Computed values

Within DFT-r2SCAN, orthorhombic Sc5WRu6 (#65) is found to have an elastic constant C44 of 71.5 GPa, an elastic constant C55 of 68.7 GPa and an elastic constant C66 of 113 GPa.